First-principles data

When the (0 1 0) surface plane of monoclinic Ta3WMo [C2/m] (4.5 Å film) is calculated with r2SCAN, the work function is 4.64 eV.
We ran r2SCAN on the (11-20) surface plane of hexagonal CsRbY2Se4 [P-6m2] (4.2 Å film) and found that its ionization energy is 5.24 eV.
When the (0 0 1) surface plane of orthorhombic ScVSb [Pnma] (12.6 Å film) is calculated with HISS (remark: doubtful: it includes the strain energy of another functional's geometry), the surface energy is 1.76 J/m2.
We ran HISS on a sheet of VMn3Te8 (remark: doubtful: the moment doesn't fit the electron count, so bands are partly filled on this k-mesh) and found that its largest spin moment on one atom is 4.110 μB.